Calculated properties

1. free-standing rock-salt (Fm-3m) ZnO(100) slab with 8 cation layers, 2×2 supercell, 2 HF adsorbed on each surface per 36 Å² cell: r2SCAN+rVV10 (remark: not checked against measurements) effective co-ordination number of cation layer 1, counting inwards from each face and averaging the two 4.0, effective co-ordination number of cation layer 2, counting inwards from each face and averaging the two 5.8, effective co-ordination number of cation layer 3, counting inwards from each face and averaging the two 6.0, effective co-ordination number of cation layer 4, counting inwards from each face and averaging the two 6.0
2. free-standing HfO2 slab (parent phase: antipolar orthorhombic Pbca, orientation: (211), cation layers: 5), HF adsorbed on both surfaces at 3 per 89 Å² each, indexed to lattice parameters 10.0, 5.2 and 5.0 Å: r2SCAN+rVV10 (remark: not checked against measurements) effective co-ordination number of cation layer 1, counting inwards from each face and averaging the two 6.3, effective co-ordination number of cation layer 2, counting inwards from each face and averaging the two 6.8, effective co-ordination number of cation layer 3, counting inwards from each face and averaging the two 6.9
3. Pca2_1 Hf0.5Zr0.5O2 (101) slab in vacuum (8 cation layers), P ∥ c, alternating Hf/Zr planes, 1 NH3(ads)/37 Å² on each face: r2SCAN+rVV10 (remark: not checked against measurements; it may have no barrier to the lower form; only metastable) layer-resolved ECoN, cation layer 1 from the positive (P+) polar surface 5.9, layer-resolved ECoN, cation layer 2 from the positive (P+) polar surface 6.4, layer-resolved ECoN, cation layer 3 from the positive (P+) polar surface 6.6, layer-resolved ECoN, cation layer 4 from the positive (P+) polar surface 6.5, layer-resolved ECoN, cation layer 5 from the positive (P+) polar surface 6.3, layer-resolved ECoN, cation layer 6 from the positive (P+) polar surface 6.5